{"formula": "O-vacancy defect in amorphous Ga2O3", "case": "average over sites", "xc": "DD-PBE0", "remark": "a learned potential made the glass; not checked against measurements", "lowest single-hop barrier (charge +2, the vacancy moves) [eV]": 0.61}
{"formula": "a-AuAl", "case": "generated by the melt-quench method, ionic motion neglected", "xc": "LDA + Kubo-Greenwood on PBEsol geometries", "remark": "the same calculation in r2SCAN missed its lab check on glasses; a learned potential made the glass", "residual resistivity [μΩ cm]": 85.0}
{"formula": "3C-silicon carbide", "case": "C-site K", "xc": "r²SCAN with HSE06 band edges", "highest stable charge [e]": 4, "lowest stable charge [e]": 0.00}
{"formula": "initially clean a-InGaZnO4 after O → 2 Br exchange at 1.7 O sites per nm²", "case": "lateral cell area of 1.16 nm²", "xc": "RPBE//r²SCAN+rVV10", "remark": "one patch of a glass that a learned potential made", "shift of the vacuum level from the unmodified surface (against the potential deep in the slab) [eV]": 0.28}
{"formula": "amorphous mixed oxide of indium, gallium and zinc in the atomic proportions 2:1:1", "case": "O atom (bonded to 1 In, 1 Ga and 1 Zn; 2.46 Å from the defect) at interstitial H (charge -1; as H on metal; nearest metals In at 1.8 Å, In at 1.9 Å, Ga at 2.8 Å, In at 3.4 Å and Ga at 3.5 Å)", "xc": "r2SCAN meta-GGA", "remark": "such values missed their lab check; a learned potential made the glass; usually not the lowest form at this charge", "quadrupole coupling C_Q of ¹⁷O [MHz]": 4.09, "field-gradient asymmetry η": 0.83}
{"formula": "gaseous MoHCl⁻", "case": "sextet, anion of: chlorohydridomolybdenum", "xc": "ωB97X-D3(BJ)", "Mo-H distance [Å]": 1.841, "Mo-Cl distance [Å]": 2.477, "Cl-Mo-H angle [degrees]": 180}
{"formula": "β-silicon nitride", "sg": "P63/m, No. 176", "case": "Al–vacancy complex (Al_Si–V_N), charge +1, spin 1/2, on the N site with 3 Si at a mean 1.73 Å, about Cs symmetry, nucleus: Si with 3 N at 1.69 Å, with the most spin, mean of 2 alike", "xc": "PBEsol on HSE06 geometries", "remark": "this charge is never the stable one; the isotropic part lacks core polarization", "isotropic ²⁹Si hyperfine coupling a [MHz]": -155, "axial ²⁹Si hyperfine coupling b (A∥ = a + 2b) [MHz]": -18.3}
{"formula": "methylated amorphous SiO2 (a model of SiOCH), with 2.8 Si-CH3 and 1.4 OH per nm²", "case": "reaction O-H* + SiH2I2 → O-SiHI2* + H2, 1.45 nm² cell", "xc": "ωB97M-V//r²SCAN+rVV10", "remark": "not checked against measurements; one patch of a glass that a learned potential made; the slab may have a lower form", "reaction energy (from the separated reactants to the adsorbed products) [eV]": -1.37, "reaction energy (from the separated reactants to the separated products) [eV]": -1.32, "desorption energy of the gaseous product [eV]": 0.05}
{"formula": "oxygen impurity at the CSL Σ3 (112)[1-10] symmetric tilt boundary in face-centred cubic copper", "case": "area per solute atom of 0.63 nm²", "xc": "DFT (PBEsol)", "remark": "only its sign in r2SCAN was checked against measurements", "Rice-Wang change in the work of separation per solute atom (negative if embrittling) (solute at its most stable site on either fracture surface) [eV]": -1.41}
{"formula": "Al (aluminum)", "sg": "Fm-3m, No. 225", "case": "interstitial O diffusion", "xc": "r²SCAN + harmonic transition-state theory", "remark": "this method missed its lab check on diffusivities", "log10 of the diffusivity in m²/s (100 °C)": -23.0, "log10 of the diffusivity in m²/s (400 °C)": -15.4, "log10 of the diffusivity in m²/s (800 °C)": -11.9, "activation energy of diffusion (Arrhenius slope at 400 °C) [eV]": 1.27, "log10 of the diffusion prefactor D0 in m²/s (400 °C)": -5.9}
{"formula": "solid Zn(C9H16NO2)2 (C9H16NO2 has SMILES CCOC([O-])=CC(C)=NC(C)C)", "case": "molecular solid, space group: P21/c, formula units per primitive cell: 4", "xc": "rev-vdW-DF2", "mean Zn-O bond length [Å]": 1.998, "mean Zn-N bond length [Å]": 1.960, "shortest intermolecular O-H contact [Å]": 2.33, "shortest intermolecular C-H contact [Å]": 2.60, "shortest intermolecular H-H contact [Å]": 2.22, "shortest intermolecular Zn-C contact [Å]": 3.82}
{"formula": "wurtzite GaN with 33.3% La on the cation sublattice", "case": "(0001) film, -2% biaxial strain, one Ga32La16N48 SQS", "xc": "DFT (PBEsol)", "remark": "not checked against measurements; functionals disagree widely", "electromechanical coupling kt² [%]": 0.2}
{"formula": "bilayer of MoSSe (Se-Mo-S from the bottom) on WSe2 in AbA AcA stacking", "case": "registry given bottom first, anions in caps, strained to a shared lattice constant a", "xc": "r²SCAN+rVV10", "remark": "not checked against measurements", "energy relative to AbA BaB stacking [meV per unit cell]": 70.41, "interlayer spacing between the facing atomic planes [Å]": 3.849, "electrostatic potential step (vacuum above minus below) [mV]": -742.8}
{"formula": "one Li atom on a free-standing 1H-MoTe2 monolayer with a top-bottom Te vacancy pair at the closest possible separation", "xc": "r²SCAN+rVV10", "remark": "this method missed its lab check", "binding energy (at its deepest site, against the free atom, positive if bound) [eV]": 2.35, "energy relative to the free atom (at the transition state for passing through) [eV]": -0.79, "energy relative to bulk Li (at its deepest site) [eV]": -0.73, "energy relative to bulk Li (at the transition state for passing through) [eV]": 0.83, "energy relative to an adatom on the pristine sheet (at its deepest site) [eV]": -0.86, "energy relative to an adatom on the pristine sheet (at the transition state for passing through) [eV]": 0.70}
{"formula": "Cl⁻ production by DEA to gas-phase SnCl2Br2 with SnClBr2 as the neutral fragment", "xc": "CCSD(T)//ωB97X-D3(BJ)", "remark": "not checked against measurements", "thermochemical threshold energy at 0 K [eV]": 0.01}
{"formula": "a free-standing (110) film of 8 cation layers cut from monoclinic (P21/c) HfO2", "case": "at -3% biaxial strain, bare", "xc": "r²SCAN+rVV10", "remark": "this method missed its lab check", "change from the bulk in the spacing between cation layers 1 and 2 (counted from the surface, mean of both faces) [%]": -15.1, "change from the bulk in the spacing between cation layers 2 and 3 (counted from the surface, mean of both faces) [%]": 7.2, "change from the bulk in the spacing between cation layers 3 and 4 (counted from the surface, mean of both faces) [%]": -4.8, "change from the bulk in the spacing between cation layers 4 and 5 (counted from the surface, mean of both faces) [%]": 2.7}
{"formula": "the first intermediate in the aqueous cleavage of the Si-O bond of SiF3-OSO2OH (a cluster model of SiO2 in sulfuric acid) by F⁻", "case": "3 further explicit waters, etchant at 1 mol/L, associative path; at this point: adduct", "xc": "B3LYP-D4/C-PCM", "Si-O distance (bond to the leaving group) [Å]": 1.686}
{"formula": "the gas-phase protolysis MoO2Cl2 + (CH3)3CNH2 → MoO2((CH3)3CNH)Cl + HCl", "xc": "transition-state theory with Eckart tunneling on PW6B95-D3(BJ)//ωB97X-D3(BJ)", "remark": "the same calculation in ωB97M-V missed its lab check on rates", "log10 of the rate constant in cm³ molecule⁻¹ s⁻¹ (100 °C, high-pressure limit)": -20.9, "log10 of the rate constant in cm³ molecule⁻¹ s⁻¹ (200 °C, high-pressure limit)": -19.8, "log10 of the rate constant in cm³ molecule⁻¹ s⁻¹ (300 °C, high-pressure limit)": -19.0, "log10 of the rate constant in cm³ molecule⁻¹ s⁻¹ (400 °C, high-pressure limit)": -18.4}
{"formula": "Ga-doped Si3Ge (P-4m2, 2.08% of Si sites substituted, 7.5×10²⁰ cm⁻³)", "case": "ordered alloy, periodic array of neutral dopants, site beside 2 Si and 2 Ge, at the undoped r2SCAN lattice, site symmetry mm2, no spin-orbit coupling", "xc": "TASK on r²SCAN geometries", "remark": "not checked against measurements; another form is close in energy, and other methods may prefer it", "number of free holes per dopant": 1}
{"formula": "clean (0001) face of Al2O3 in the alpha phase", "case": "C atom (bonded to H and 2 C; one of 3 alike) of intact adsorbed pyridine, coverage = 0.73/nm2", "xc": "HSE06 ΔSCF on r²SCAN+rVV10 geometries", "remark": "less sure, as electrons probably drifted into a level that the hole pulls down", "core-level C 1s binding energy (from the vacuum level of the adsorbate-free surface, calibrated to one measured line) [eV]": 291.44}
{"formula": "amorphous In-Ga oxide (In:Ga = 3:1)", "case": "O atom (bonded to 2 In and 1 Ga; to 3 In and 1 Ga without the defect; 2.39 Å from the defect) at an O vacancy (charge 0; the missing O was bonded to 4 In; nearest metals In at 1.9 Å, In at 2.1 Å, In at 2.3 Å, In at 3.0 Å and Ga at 3.2 Å)", "xc": "HSE06 on r²SCAN geometries", "remark": "such values missed their lab check; a learned potential made the glass; it may ionize in a larger cell", "quadrupole coupling C_Q of ¹⁷O [MHz]": 4.46}
{"formula": "the reaction Ru(EtCp)2* → Ru(cyclo[C(CHCH3)CHCHCHCH])(EtCp)* + H* on Ru(10-11)", "xc": "optB88-vdW//rev-vdW-DF2", "remark": "the same calculation in rev-vdW-DF2 missed its lab check", "activation barrier from the adsorbed reactant [eV]": 0.51, "energy of the transition state relative to the gas-phase reactant [eV]": -1.09}
{"formula": "ZB gallium arsenide", "case": "O in an interstitial position, charge 0, atom: Ga with 1 O at 1.83 Å and 3 As at 2.42 to 2.43 Å, 1.8 Å from the defect", "xc": "r2SCAN meta-GGA", "Bader charge of Ga (ground state) [e]": 0.94, "change in the Bader charge of Ga (from the perfect crystal) [e]": 0.27}
{"formula": "the gas-phase dissociative electron attachment e⁻ + GeCl2(NH2) → GeCl(NH2)⁻ + Cl", "xc": "PBE0-D3(BJ)//ωB97X-D3(BJ)", "remark": "not checked against measurements", "thermochemical threshold energy at 0 K [eV]": 1.48}